Simulation summary

According to DFT-r2SCAN, MgHgSe2 in C2/m has an average nearest-neighbor distance at the 6-coordinate Hg site of 2.863 angstrom. At the DFT-PBEsol level, Pb2HgSTeSe in Cm shows an average nearest-neighbor distance at the 6-coordinate Hg site of 2.957 angstrom.